Simulation summary

## baddeleyite-type hafnia, Be_Hf center, total magnetic moment 1 μB for q = -1 and 0 μB for q = -2
DD-r²SCAN + one-dimensional multiphonon theory with HSE06 coupling results
remark: it has rearranged away from the named sites; one charge is never the lowest (negative U); the host also self-traps holes; from an extrapolated curve; near or past the s-wave limit, so it only shows fast capture; such values missed their lab check badly, and real capture can be far faster
direct multiphonon capture cross-section at 300 K (hole capture at charge -2): 4.2e-13 cm²

## silicon, Au_Si–C_Si center, total magnetic moment 1 μB for q = 0 and 2 μB for q = -1
DD-r²SCAN + one-dimensional multiphonon theory with HSE06 coupling results
remark: the spin is unsure; from an extrapolated curve; other routes probably dominate; such values missed their lab check badly, and real capture can be far faster
direct multiphonon capture cross-section at 300 K (hole capture at charge -1): 2.5e-20 cm²

## monoclinic IGZO (P2/m), Nᵢ center, cation-ordered structure, total magnetic moment 0 μB for q = +3 and 1 μB for q = +2
HSE06 + one-dimensional multiphonon theory results
remark: an unsure charge correction; the repulsion is overstated; such values missed their lab check badly, and real capture can be far faster
direct multiphonon capture cross-section at 300 K (hole capture at charge +2): 2.3e-22 cm²
direct multiphonon capture cross-section at 150 K (hole capture at charge +2): 2.9e-24 cm²
direct multiphonon capture cross-section at 450 K (hole capture at charge +2): 1.8e-21 cm²
direct multiphonon capture coefficient at 300 K (hole capture at charge +2): 1.9e-15 cm³/s
activation energy of the capture cross-section near 300 K (hole capture at charge +2): 0.14 eV

## hexagonal La2O3 (P-3m1), vacancy of O, on the O site with 4 La neighbours at a mean 2.39 Å, net spin 0 μB at charge +2 and 1 μB at charge +1, in a metastable form at charge +1
HSE06 + one-dimensional multiphonon theory results
remark: from an extrapolated curve; other routes probably dominate; such values missed their lab check badly, and real capture can be far faster
direct multiphonon capture cross-section at 300 K (electron capture at charge +2): 8.8e-17 cm²
direct multiphonon capture cross-section at 150 K (electron capture at charge +2): 1.4e-16 cm²
direct multiphonon capture cross-section at 450 K (electron capture at charge +2): 6.4e-17 cm²
direct multiphonon capture coefficient at 300 K (electron capture at charge +2): 1e-09 cm³/s
activation energy of the capture cross-section near 300 K (electron capture at charge +2): -0.02 eV

## 4H-SiC (P63mc), S on Si's site, on the quasi-cubic site of Si, net spin 0 μB at charge +2 and 1 μB at charge +1
r²SCAN + one-dimensional multiphonon theory with HSE06 coupling results
remark: the same atoms are lower as another defect; the carrier changes its orbital on the way; from an extrapolated curve; such values missed their lab check badly, and real capture can be far faster
direct multiphonon capture cross-section at 300 K (electron capture at charge +2): 7.8e-14 cm²

## beta-Si3N4 (P63/m), S on N's site, on the N site with 3 Si neighbours at a mean 1.74 Å, net spin 0 μB at charge -1 and 1 μB at charge -2, in a metastable form at charge -1
HISS + one-dimensional multiphonon theory with HSE06 coupling results
remark: it has rearranged away from the named sites; one charge is never the lowest (negative U); such values missed their lab check badly, and real capture can be far faster
direct multiphonon capture cross-section at 300 K (electron capture at charge -1): 1.8e-17 cm²

## rutile SnO2 (P42/mnm), W on Sn's site, net spin 0 μB at charge +2 and 1 μB at charge +1
r²SCAN + one-dimensional multiphonon theory with HSE06 coupling results
remark: such values missed their lab check badly, and real capture can be far faster
direct multiphonon capture cross-section at 300 K (electron capture at charge +2): 3.5e-14 cm²

## corundum (aluminum oxide), Rhᵢ center, total magnetic moment 1 μB for q = 0 and 0 μB for q = -1
r²SCAN + one-dimensional multiphonon theory with HSE06 coupling results
remark: one vibration describes it poorly; depends on where the coupling is taken; such values missed their lab check badly, and real capture can be far faster
direct multiphonon capture cross-section at 300 K (electron capture at charge 0): 2.6e-14 cm²

## diamond-cubic Ge (Fd-3m), Pt on Ge's site, net spin 1 μB at charge +1 and 0 μB at charge 0
HSE06 + one-dimensional multiphonon theory results
remark: the spin is unsure; such values missed their lab check badly, and real capture can be far faster
direct multiphonon capture cross-section at 300 K (hole capture at charge 0): 3.5e-14 cm²
direct multiphonon capture cross-section at 150 K (hole capture at charge 0): 5.6e-14 cm²
direct multiphonon capture cross-section at 450 K (hole capture at charge 0): 2.5e-14 cm²
direct multiphonon capture coefficient at 300 K (hole capture at charge 0): 6.6e-07 cm³/s
activation energy of the capture cross-section near 300 K (hole capture at charge 0): -0.02 eV

## wurtzite GaN (P63mc), interstitial Ti, net spin 0 μB at charge +4 and 1 μB at charge +3
HSE06 + one-dimensional multiphonon theory results
remark: an unsure charge correction; from an extrapolated curve; other routes probably dominate; such values missed their lab check badly, and real capture can be far faster
direct multiphonon capture cross-section at 300 K (electron capture at charge +4): 4e-23 cm²
direct multiphonon capture cross-section at 150 K (electron capture at charge +4): 5.1e-24 cm²
direct multiphonon capture cross-section at 450 K (electron capture at charge +4): 4.6e-22 cm²
direct multiphonon capture coefficient at 300 K (electron capture at charge +4): 1e-15 cm³/s
activation energy of the capture cross-section near 300 K (electron capture at charge +4): 0.13 eV

## α-quartz SiO2 (P3221), Mg on Si's site, net spin 1 μB at charge -1 and 0 μB at charge -2
r²SCAN + one-dimensional multiphonon theory with HSE06 coupling results
remark: from an extrapolated curve; other routes probably dominate; such values missed their lab check badly, and real capture can be far faster
direct multiphonon capture cross-section at 300 K (hole capture at charge -2): 1.5e-20 cm²

## monoclinic ZrO2 (P21/c), Os on Zr's site, net spin 1 μB at charge -3 and 0 μB at charge -4, in a metastable form at charge -4
r²SCAN + one-dimensional multiphonon theory with HSE06 coupling results
remark: one charge is never the lowest (negative U); it has rearranged away from the named sites; one charge would lose its carrier to a band; the repulsion is overstated; such values missed their lab check badly, and real capture can be far faster
direct multiphonon capture cross-section at 300 K (electron capture at charge -3): 2e-24 cm²